Simulation summary

Al_Hf–V_O complex at the 180° (010) domain wall in orthorhombic Pca2_1 HfO2, with the tetragonal pattern reversed and the polar layers in register, which is locally Pbca, charge +1, defect at (0, 0, 0) and (-0.25, -0.25, 0.25) of the non-polar parent's cell, 3-fold O site, one defect per 53 Å² of wall, wall moving with oxygen crossing the cation plane
functional: PBEsol on r²SCAN+rVV10 geometries
remark: not checked against measurements; the wall slides freely from some places; a lower path may be missing; uncorrected for its images' field, which can attract the wall
highest overall climb for the wall to pass the defect (easier direction): 0.994 eV
highest overall climb for the wall to pass the defect (harder direction): 0.995 eV

Sc_Al–Sc_Al complex at the 180° (10-10) DW in wurtzite-phase AlN, the zigzag inversion boundary IDB*, charge 0, defect at (0.333, 0.667, 0) and (-0.333, 0.333, -0.5) of the non-polar parent's cell, one defect per 93 Å² of wall, wall moving held flat
functional: PBEsol on r²SCAN+rVV10 geometries
remark: not checked against measurements
highest overall climb for the wall to pass the defect (easier direction): 3.030 eV
highest overall climb for the wall to pass the defect (harder direction): 3.069 eV
barrier for the same area of wall without the defect: 2.868 eV

Y substituting for Hf at the 180° domain wall on (010) in ferroelectric orthorhombic (Pca2_1) Hf0.5Zr0.5O2, with the tetragonal pattern kept and the polar layers in register, cations ordered in planes that alternate along c, charge -1, defect at (0, 0, 0) of the non-polar parent's cell, one defect per 53 Å² of wall, wall moving with oxygen staying in its cation tetrahedron
functional: LDA on r²SCAN+rVV10 geometries
remark: not checked against measurements; uncorrected for its images' field, which can attract the wall
highest overall climb for the wall to pass the defect (easier direction): 0.410 eV
highest overall climb for the wall to pass the defect (harder direction): 0.541 eV

Y_Hf–V_O complex at the 180° (100) domain wall in orthorhombic Pca2_1 HfO2, with the tetragonal pattern reversed and the polar layers in register, charge +1, defect at (0, 0, 0) and (-0.25, -0.25, 0.25) of the non-polar parent's cell, 3-fold O site, one defect per 51 Å² of wall, wall moving with oxygen crossing the cation plane
functional: r²SCAN on r²SCAN+rVV10 geometries
remark: not checked against measurements; the wall slides freely from some places; uncorrected for its images' field, which can attract the wall
highest overall climb for the wall to pass the defect (easier direction): 1.304 eV
highest overall climb for the wall to pass the defect (harder direction): 1.365 eV

scandium replacing aluminum paired with oxygen replacing nitrogen at the 180-degree domain wall on (10-10) in wurtzite AlN, the zigzag inversion boundary IDB*, charge +1, defect at (0.333, 0.667, 0) and (-0.333, 0.333, 0) of the non-polar parent's cell, one defect per 185 Å² of wall, wall moving held flat
functional: LDA on r²SCAN+rVV10 geometries
remark: not checked against measurements; the path didn't fully converge; uncorrected for its images' field, which can attract the wall
highest overall climb for the wall to pass the defect (easier direction): 6.027 eV
highest overall climb for the wall to pass the defect (harder direction): 6.034 eV

Y in place of Al paired with O in place of N at the 180° domain wall on (11-20) in wurtzite AlN, the armchair inversion boundary, charge +1, defect at (0.333, 0.667, 0) and (-0.333, 0.333, 0) of the non-polar parent's cell, one defect per 107 Å² of wall, wall moving held flat
functional: LDA on r²SCAN+rVV10 geometries
remark: not checked against measurements; uncorrected for its images' field, which can attract the wall
highest overall climb for the wall to pass the defect (easier direction): 2.091 eV
highest overall climb for the wall to pass the defect (harder direction): 2.139 eV

O vacancy at the 180° domain wall on (100) in polar orthorhombic (Pca2₁) ZrO2, with the tetragonal pattern reversed and the polar layers in register, charge +2, defect at (0.25, 0.25, 0.25) of the non-polar parent's cell, 4-fold O site, one defect per 51 Å² of wall, wall moving with oxygen crossing the cation plane
functional: r²SCAN+rVV10
remark: not checked against measurements; the wall slides freely from some places; uncorrected for its images' field, which can attract the wall
highest overall climb for the wall to pass the defect (easier direction): 0.390 eV
highest overall climb for the wall to pass the defect (harder direction): 0.392 eV

magnesium replacing aluminum paired with oxygen replacing nitrogen at the 180-degree domain wall on (11-20) in wurtzite AlN, the armchair inversion boundary, charge 0, defect at (0.333, 0.667, 0) and (-0.333, 0.333, 0) of the non-polar parent's cell, one defect per 107 Å² of wall, wall moving held flat
functional: r²SCAN on r²SCAN+rVV10 geometries
remark: not checked against measurements
highest overall climb for the wall to pass the defect (easier direction): 2.150 eV
highest overall climb for the wall to pass the defect (harder direction): 2.164 eV
barrier for the same area of wall without the defect: 2.048 eV